Computed values

1. HfMgSe₃ (R-3): r2SCAN (remark: without LO-TO splitting) top optical phonon 235 cm-1
2. IrRuTaMg (F-43m): LDA (remark: without LO-TO splitting) top optical phonon 338 cm-1